crystal & symmetry & case & measured & method & remark & result \\
\hline
Ti3W4 & Fmm2 & - & - & r2SCAN+rVV10 & - & calculated band gap 0.00 eV \\
zinc-blende BeS & F-43m & Bi substituting for Be, 12.5% Bi & undoped BeS (F-43m): band gap = 5.5 eV & hybrid DFT (HSE06) & - & calculated widest gap near the Fermi level 1.091 eV; calculated gap between filled and empty levels 0.000 eV \\
Sc$_6$GeTe$_5$ & C2/m, No. 12 & - & - & PET-OMat-S (machine-learned potential) & - & bulk modulus 58 GPa \\
Ba$_3$NbFe$_2$O$_9$ & P$\bar{3}$m1, No. 164 & La substituting for Ba (La$_{Ba}$) (site 2 of 2), 16.7% La substitution & - & DFT-PBEsol & - & lattice constant a 5.574 Å; lattice constant c 6.864 Å; mean distance from the doped site to its 12 nearest neighbours 2.742 Å; change in volume per atom -0.857 % \\
BaIrGa$_2$ & P6$_3$/mmc, No. 194 & Pb substituting for Ga (Pb$_{Ga}$), substitution level 1/16 & - & hybrid DFT (HSE06) & - & substitution energy 0.59 eV \\
Pd$_3$Se$_4$ & C2/m, No. 12 & (1 1 0) face, 10.9 Å thick film & - & HSE12s & - & calculated band gap 0.00 eV \\
Ba2GeO4 & I4/mmm & (001) surface, 6.5 Å film & - & HSEsol & - & electron affinity 0.70 eV \\
Mg$_4$In$_5$Ga & - & (001) film, thickness: approx. 14 Å, indexing: ordered cell, substitution: Al for outermost In & - & hybrid DFT (HSE06) & - & density of states within about 0.2 eV of the Fermi level 0.344 states/eV per atom \\
rock-salt MgSe & Fm-3m & V substituting for Mg, 1 in 16 & undoped MgSe (zincblende, F-43m): band gap = 4.0 eV & hybrid DFT (HSE06) & - & calculated widest gap near the Fermi level 2.409 eV; calculated gap between filled and empty levels 2.409 eV; net spin moment of the cell 3 μB; largest spin moment on one atom 2.654 μB \\
mercury selenide (HgSe) & Pmn2$_1$, No. 31 & (1 0 0) face, 9.8 Å thick film & - & DFT-PBEsol & - & electron affinity 4.97 eV \\
Rb$_2$Se$_5$ & C2/m, No. 12 & (0 1 0) face, 8.5 Å thick film & - & HSE12 & - & ionization energy 4.72 eV \\
MoAl & P4/nmm, No. 129 & (1 0 0) face, 8.0 Å thick film & - & DFT (r2SCAN) & - & surface energy 2.73 J/m² \\
CsFe$_2$SbP & Cmcm, No. 63 & - & - & DFT-PBEsol & - & mean distance from Sb to its 4 nearest neighbours 2.490 Å \\
HfIr$_8$ & I4/mmm, No. 139 & - & - & DFT (LDA) & doubtful: it includes the strain energy of another functional's geometry & formation energy -0.26 eV per atom \\
Ag$_3$PTe$_4$ & Pmn2$_1$, No. 31 & (1 0 0) face, 13.0 Å thick film & - & HSE03 & doubtful: it includes the strain energy of another functional's geometry & surface energy 0.19 J/m² \\
Ta$_2$Nb$_2$As$_3$P$_5$ & P1, No. 1 & - & - & PET-OMat-S (machine-learned potential) & - & bulk modulus 129 GPa \\
CdHg$_3$Zn$_3$Te$_7$ & R3m, No. 160 & neutral antisite Hg on the Zn sublattice (Hg$_{Zn}$) (site 2 of 3), 42-atom simulation cell & - & hybrid DFT (HSE06) & - & calculated widest gap near the Fermi level 0.660 eV; calculated gap between filled and empty levels 0.660 eV \\
Sc$_2$O & P$\bar{3}$m1, No. 164 & - & - & DFT (r2SCAN) & - & lattice constant a 3.230 Å; lattice constant c 5.206 Å; density 3.739 g/cm³; mean distance to the nearest neighbour 2.246 Å; shortest distance between two atoms 2.246 Å \\
Ca3TlN & Pm-3m & Pb substituting for Ca, 1 in 24 & - & DFT (LDA) & - & density of states within about 0.4 eV of the Fermi level 0.683 states/eV per atom \\
W$_4$S$_7$Te & Pm, No. 6 & Br substituting for S (Br$_{S}$) (site 6 of 7), substitution level 1/28 & - & r2SCAN+D3(BJ) & - & calculated widest gap near the Fermi level 0.750 eV; calculated gap between filled and empty levels 0.000 eV \\
Li$_2$TeCl$_6$ & P$\bar{3}$1m, No. 162 & sheet, 1L nanosheet & - & r2SCAN+D3(BJ)-ATM & - & electron affinity 4.32 eV \\
HfTi3C2Si2 & Pm & neutral Si vacancy (10-fold site), 32-atom cell & - & DFT-PBEsol & - & density of states within about 0.4 eV of the Fermi level 0.455 states/eV per atom \\
Cs$_2$PbCd$_2$Se$_4$ & C2/m, No. 12 & - & - & DFT (r2SCAN) & - & formation energy -1.01 eV per atom \\
Ra2CuPoO6 & Fm-3m & - & - & DFT-PBEsol & - & density of states within about 0.4 eV of the Fermi level 0.330 states/eV per atom \\
Ca2LaRuO6 & R-3 & Re substituting for Ru, 1 in 4 & - & DFT-PBEsol & - & largest spin moment on one atom 1.722 μB \\
ScAl$_2$Si & I$\bar{4}$m2, No. 119 & - & - & hybrid DFT (HSE06) & - & calculated band gap 0.00 eV \\
RuCoNiCu2Al5 & Amm2 & - & - & DFT (r2SCAN) & - & density 6.409 g/cm³; mean distance to the nearest neighbour 2.509 Å; lattice constant a 2.990 Å; lattice constant b 4.074 Å; lattice constant c 20.45 Å; mean distance from Ni to its 8 nearest neighbours 2.519 Å \\
Na$_2$YBiTe$_4$ & P2/m, No. 10 & - & - & DFT (r2SCAN) & - & lattice constant a 7.745 Å; lattice constant b 4.451 Å; lattice constant c 7.942 Å \\
MnRh$_3$Ga$_2$ & P$\bar{3}$m1, No. 164 & (11$\bar{2}$0) face, 4.2 Å thick film & - & DFT (r2SCAN) & - & work function 4.74 eV \\
Nb2Mn3Pt & R-3m & Zn substituting for Pt, 1 in 4 & - & mBEEF & doubtful: it includes the strain energy of another functional's geometry & substitution energy 1.40 eV \\
SrAl2 & P6/mmm & (11-20) surface, 11.6 Å film & - & DFT-PBEsol & - & work function 3.75 eV \\
SrCa$_2$Zn$_3$ & P4/mmm, No. 123 & (1 1 0) face, 10.4 Å thick film & - & vdW-DF3-opt2 & doubtful: it includes the strain energy of another functional's geometry & surface energy 0.73 J/m² \\